Computed values

Calculations on K2Y2ZnO5 (space group P3m1, no. 156) with DFT-HSE06 yield a V/N of 15.2 Å3/atom.